{"formula": "Ga4TeSe3", "sg": "#156", "case": "uniaxial [1-100] strain of +1.5%", "xc": "PBE+D3(BJ)", "electron effective mass [electron masses]": 0.08}
{"formula": "MgYLuO4", "sg": "I4mm", "xc": "MS2", "computed smallest direct gap [eV]": 3.652}
{"formula": "SnTaTe4", "sg": "P-6m2", "xc": "revTPSS", "density of states within about 0.2 eV of the Fermi level [states/eV per atom]": 0.825}
{"formula": "ScInGa2O6", "sg": "R3", "xc": "mBJ", "hole mass (harmonic mean over directions) [m_e]": 2.540}